Simulation summary

| Crystal | Space group | System | Functional | Cleavage energy [J/m2] |
|---|---|---|---|---|
| Hf3TiS2Se6 | C2/m | sheet, 2 layers | r2SCAN+D3(BJ) | 0.37 |
| TaMo2Se6 | Cm, monoclinic | 2D slab, 1L | rVV10 | 0.50 |
| zirconium monotelluride (ZrTe) | P4/nmm, tetragonal | 2D slab, 3-layer-thick film | PET-MAD-S 1.6+D3(BJ) (machine-learned potential) | 0.53 |
| InGaTe2 | P3m1, trigonal | 2D slab, 1L | r2SCAN+D3(BJ) | 0.24 |
| SbSeCl | C2/m, monoclinic | 2D slab, 1L | rVV10 | 0.33 |
| Bi2Sb2S3Te3 | Pm, monoclinic | 2D slab, 1L | r2SCAN+D3(BJ) | 0.28 |
| WMoS4 | Cmm2, orthorhombic | 2D slab, 4-layer-thick film | r2SCAN+rVV10 | 0.36 |
| Ge2Sb2Se5 | P-3m1 | sheet, 1 layer | rev-vdW-DF2 | 0.32 |
| TaFeTe2 | P3m1, trigonal | 2D slab, 2-layer-thick film | r2SCAN+rVV10 | 0.36 |
| TaTi2Sn2Se10 | C2/m, monoclinic | 2D slab, 1L | rVV10 | 0.42 |
| Li2HfBr6 | P-31m, trigonal | 2D slab, 2-layer-thick film | SevenNet-0+D3(BJ) (machine-learned potential) | 0.20 |
| MgBi2Te4 | R-3m | sheet, 2 layers | r2SCAN+D3(BJ) | 0.31 |
| Hf2S2SeTe | Pm | sheet, 2 layers | PET-OMat-S+D3(BJ) (machine-learned potential) | 0.42 |
| SnSe5 | C2/m, monoclinic | 2D slab, 1L | MACE-MPA-0+D3(BJ) (machine-learned potential) | 0.39 |
| ZrTi2Sn2S10 | C2/m, monoclinic | 2D slab, 1L | r2SCAN+D3(BJ) | 0.33 |
| Ca2PbI6 | P-31m | sheet, 3 layers | DFT-LDA | 0.18 |